Calculated properties

r2SCAN meta-GGA predicts that AlAcGe (P-6m2) has a net magnetization of 0.00 μ_B/atom.

r2SCAN+rVV10 predicts that SnSc₂F₈ (Cmmm) has a net magnetization of 0.00 μ_B/atom.